Simulation summary

According to r2SCAN+rVV10, a parallel-plate capacitor of wurtzite-type Al0.75Sc0.25N(0001) with both V(110) plates grounded (8 cation planes thick, ordered alloy with zigzag chains of the rarer cation, bcc V strained to fit the film, single domain, at the interface that the polarization points toward) (remark: not checked against measurements; the electrode is strained by up to 5.3%; an interface reacted) has an areal number density of film N to electrode V contacts of 15.3 per nm², a smallest interatomic separation between film-side N and electrode-side V of 1.94 angstrom, an average length of interfacial contacts between N atoms of the film and V atoms of the electrode of 2.06 angstrom, an areal number density of film Al to electrode V contacts of 26.5 per nm², a smallest interatomic separation between film-side Al and electrode-side V of 2.62 angstrom and an average length of interfacial contacts between Al atoms of the film and V atoms of the electrode of 2.82 angstrom.